Simulation summary

HSE06 on r2SCAN geometries gives an O atom (bonded to 2 In and 1 Ga; 3.32 Å from the defect) at an O vacancy holding two H (charge +2; as one H on metal and a hydroxyl; the missing O was bonded to 2 In and 2 Zn; nearest metals Zn at 1.9 Å, Zn at 2.0 Å, In at 2.3 Å, In at 2.7 Å and Ga at 3.5 Å) in InGaZnO4 (amorphous, low density, 5.24 g/cm³) (remark: such values missed their lab check; a learned potential made the glass) a quadrupole coupling C_Q of ¹⁷O of 4.99 MHz.